| formula | system | method | remark | estimated residual outward kinetic energy of Al after escape, for a recoil energy of 5.224 eV [eV] | estimated residual outward kinetic energy of Al after escape, for a recoil energy of 7.224 eV [eV] |
|---|---|---|---|---|---|
| initially adsorbate-free Al(111) slab with O added at an areal density of 1.2 nm⁻² | recoil ejection of Al from the surface, kick along the outward normal to the Al atom, which has 9 Al-Al and 1 Al-O bonds to the surface and lies 0.76 Å below the highest atom, 0.83 nm² cell at 0 K | r2SCAN molecular dynamics | not checked against measurements | 0.00 | 2.20 |